crystal  theory  nearest W neighbor distance in the transition-state geometry of the most favorable hop [Å]  saddle-point height over the outermost atom of the clean surface, lowest-energy hopping path [Å]  Bader charge at the saddle point for the most favorable hop [e]  absolute Hirshfeld spin moment of the adatom at the saddle point of the easiest hop [μB]
a single Rh adatom on W(211)  DFT (PBEsol)  2.52  1.27  -0.58  0.00